r²SCAN predicts that interstitial O at the coincidence interface of tetragonal MoSi$_{2}$(110) with Ru(0001) (most stable site, 1 solute atom per 1.24 nm² of interface area, commensurate at 7:19 surface cells, rotation 4.2°, ε(Ru) = 1.6% and 1.3%) (remark: an idealized interface, with no sites tried inside the Ru) has a d$_{min}$(O-Si) at the O solute of 1.75 angstrom and a Bader charge of the O solute of -1.63 e.